At the DFT-PBEsol level, the (010) surface plane of MgPb3S3Se (Cm) (slab thickness = 4.1 Å) shows a surface energy σ of 0.3 J m⁻².